Calculations on *Al(CH3)3Cl → *Al(CH3)3 + *Cl on Al3Ti(110) (Al-terminated) with harmonic transition-state theory on RPBE//rev-vdW-DF2 (remark: only an estimate, as no saddle converged) yield a log10 of the forward rate coefficient in s⁻¹ at 200 °C of 12.3, a log10 of the forward rate coefficient in s⁻¹ at 300 °C of 12.6, a log10 of the forward rate coefficient in s⁻¹ at 400 °C of 12.8 and a lg(k_rev/s⁻¹) at 300 °C, site-normalised, unit coverages of 12.9.
Calculations on gaseous B(GeH3)Cl2 (name: dichloro(germyl)borane) with PBE0-D3(BJ)//ωB97X-D3(BJ) (remark: not checked against measurements) yield a VIE of 10.24 eV, an adiabatic ionization energy (AIE) of 9.39 eV, an electron affinity (vertical) of 0.46 eV, an electron affinity E(optimized neutral) − E(optimized anion) of 0.87 eV and a vertical electron detachment energy of the anion of 1.51 eV.
With PBE0-D4//rev-vdW-DF2, we obtain for solid Al(C12H22N3)(Me)2 (C12H22N3 has SMILES CN(C)Cc1ccc(CNC(C)(C)C)[n-]1) (molecular crystal, SG P21/c, 4 f.u./primitive cell) (remark: the same calculation in rev-vdW-DF2 missed its lab check on differences between like compounds) a static-lattice sublimation energy of 114.1 kJ mol⁻¹, a subl. enthalpy (298 K, ΔE_static − 2RT approximation) of 109.2 kJ mol⁻¹ and a D4 dispersion correction to the static sublimation energy of 110.4 kJ mol⁻¹.
Calculations on H-atom loss on electron ionization of gaseous SiH2(OH2) (products: SiH(OH2)⁺ + H + 2 e⁻) with r2SCAN-D4//ωB97X-D3(BJ) (remark: not checked against measurements) yield a thermochemical threshold at 0 K of 9.76 eV.